Calculated properties

formula, symmetry, case, functional, remark, intrinsic resistivity at 300 K [μΩ cm]
Ti2RuB2, P4/mbm, -, DFT-PBEsol, doubtful, 26.4
MgAuSn, F-43m, on the lattice of MgCuSn, DFT-PBEsol, -, 5.0
Y3Cu2Ag, P4/mmm, on the lattice of Y3Au2Ag, DFT-PBEsol, -, 27.5
NbNi2Al, P4/mmm, on the lattice of NbPd2Al, DFT-PBEsol, -, 24.9